Calculated properties

Crystal; Case; Method; Remark; Shortest Gd–Sb bond length, q = +1 [angstrom]; off-centre displacement of the Gd atom at charge +1 [angstrom]; Shortest Gd–Sb bond length, q = 0 [angstrom]; off-centre displacement of the Gd atom at charge 0 [angstrom]; Shortest Gd–Al bond length, q = -1 [angstrom]; off-centre displacement of the Gd atom at charge -1 [angstrom]
cubic aluminum antimonide; gadolinium replacing aluminum; r²SCAN+rVV10; this charge state isn't settled; 2.94; 0.82; 2.93; 1.87; 2.93; 2.23